crystal	space group	method	result
Y2PdZn	P2_1/m	r2SCAN	formation energy per atom -0.6 eV per atom
C10H6N2O4	P-1	HSE06	calculated smallest direct gap 2.87 eV; calculated band gap with SOC 2.84 eV
AcGeSbO6	P-31c	HSE06	calculated smallest direct gap 5.36 eV; calculated band gap with SOC 5.13 eV; calculated smallest same-k valence-to-conduction gap with SOC 5.24 eV
Ti2PdZn5	I4/mmm	r2SCAN	Drude plasma frequency 4.77 eV; Fermi-surface rms average of vF 6.02 ×10⁵ m/s; λ × ρ0 13.9 ×10⁻¹⁶ Ω m²; smallest principal plasma frequency 3.13 eV; ωp,max 5.41 eV; ρ × λ (best axis) 10.8 ×10⁻¹⁶ Ω m²
BaHfTe3	Pnma	r2SCAN+rVV10	electron effective mass 0.55 m_0
In2SnBi2	C2/m	r2SCAN+rVV10	lightness (L*) 89; CIELAB a* (+ red, − green) 0.00; yellowness (b*) 1; CIELAB chroma C* 1
RbK2MnCl6	P2_1/c	r2SCAN+U+rVV10	occupation n_3p per Cl atom 5.6; VBM-referenced center of mass of the occupied Cl 3p partial DOS -1.77 eV
NbMnP	Pnma	r2SCAN	DOS at EF 0.51 per eV per atom
Ca2Pd3AuIn2	P3m1	r2SCAN	shear modulus of elasticity 28.2 GPa; Young's modulus 75.5 GPa; Poisson's coefficient ν 0.34; ρ 8.19 g/cm³; modulus of hydrostatic compression 76.0 GPa; Ranganathan–Ostoja-Starzewski anisotropy index 0.18
LaPdAuGa2	P4/nmm	r2SCAN	shear modulus of elasticity 25.2 GPa; Young's modulus 69.9 GPa; Poisson's coefficient ν 0.39; ρ 9.55 g/cm³; modulus of hydrostatic compression 104 GPa; Ranganathan–Ostoja-Starzewski anisotropy index 1.4
CaAu11Sn	C2/m	r2SCAN	volume-normalised absorption cross-section of a small spherical particle in water over 400–700 nm 25 μm²/μm³; volume-normalised absorption cross-section of a small spherical particle in water over 700–1350 nm 3.1 μm²/μm³
La3YMg	C2/m	r2SCAN	mean atomic volume 34 Å³/atom
BaCrRuP2	I-4m2	r2SCAN	occupation n_3p per P atom 3.9; DOS-weighted average of E − EF over occupied P 3p states -3.99 eV
Ba4AgIn3	P4/mmm	r2SCAN	d ln M/d ln V 11.7; modulus of hydrostatic compression 22.8 GPa
Ac3Pt4Si2	C2/m	r2SCAN	interband part of Im ε(ω) at a photon energy of 0.5 eV 66; interband part of Im ε(ω) at a photon energy of 0.75 eV 50; interband part of Im ε(ω) at a photon energy of 1 eV 37; interband part of Im ε(ω) at a photon energy of 1.25 eV 27; interband part of Im ε(ω) at a photon energy of 1.5 eV 22; interband part of Im ε(ω) at a photon energy of 2 eV 13
AgAu6Al2	C2/m	r2SCAN	DOS at EF 0.28 per eV per atom
GaTiSbO6	P4_2nm	r2SCAN with spin–orbit coupling	magnitude of the valence-band spin splitting 0.00 meV; spin splitting ΔCB 0.00 meV
RhPd4Pt5	P4/mmm	r2SCAN	lightness (L*) 89; CIELAB a* (+ red, − green) 0.00; yellowness (b*) 4; CIELAB chroma C* 4
AuCm3O6	P-1	r2SCAN	distance to the convex hull 0.0 meV per atom; cohesive energy 5.93 eV per atom; ρ 11.63 g/cm³; net magnetisation 0.00 μB per formula unit; formation energy E_f calculated with spin–orbit coupling (SOC) -2.738 eV per atom
ScZr2Co	Pnma	r2SCAN	reflectance at a wavelength of 450 nm 53 %; reflectance at a wavelength of 550 nm 58 %; reflectance at a wavelength of 633 nm 57 %; reflectance at a wavelength of 650 nm 58 %
Na2UPu2Se6	C2/m	r2SCAN+rVV10	volume magnetization μ0M 0.45 T
NiCu3Al6	P3m1	r2SCAN	average Bader volume of Ni 24.4 Å^3; average Bader volume of Cu 22.0 Å^3; average Bader volume of Al 8.7 Å^3
LaAl2AmO6	Imm2	r2SCAN	minimum Al–O interatomic distance 1.89 Å; minimum Am–O interatomic distance 2.42 Å; minimum La–O interatomic distance 2.44 Å
Ca2Ni16In	R3m	r2SCAN	mean atomic volume 13 Å³/atom
CaFePuO6	P-31c	r2SCAN+U shifted to the HSE06 gap	ordinary-ray index of refraction at a wavelength of 589 nm 2.57; refractive index nc at 589 nm 2.20
HfTiMoAu	P4mm	r2SCAN	average Bader volume of Hf 14.3 Å^3; average Bader volume of Ti 10.8 Å^3; average Bader volume of Mo 20.9 Å^3; average Bader volume of Au 24.0 Å^3
Mo2Rh	I4/mmm	r2SCAN	average Bader volume of Mo 14.8 Å^3; average Bader volume of Rh 15.4 Å^3
Zr2NiRhCu2In2	P-4m2	r2SCAN	occupation n_4d per Zr atom 3.2; DOS-weighted average of E − EF over occupied Zr 4d states -2.41 eV; occupation n_3d per Ni atom 8.9; DOS-weighted average of E − EF over occupied Ni 3d states -1.74 eV; occupation n_4d per Rh atom 8.4; DOS-weighted average of E − EF over occupied Rh 4d states -2.52 eV
Ca2Co2O5	Pbcm	r2SCAN+U	formation energy per atom -2.1 eV per atom
NiCr2O6	P-1	r2SCAN+U	me* (DOS) 12 m_0; conduction-band effective DOS at room temperature 1.1e+21 cm⁻³; energy separation to the next conduction band of the same spin 0.00 eV; hole effective mass mp* 3.0 m_0; hole density-of-states effective mass 4.2 m_0; effective density of states at the valence band edge at room temperature 2.2e+20 cm⁻³
Y5RhIr4	P4/mmm	r2SCAN	resistivity–mean free path product along the worst axis 38.8 ×10⁻¹⁶ Ω m²
Ba3Pt8In	R3m	r2SCAN	interband part of Im ε(ω) at a photon energy of 3 eV 14; interband part of Im ε(ω) at a photon energy of 5 eV 7.6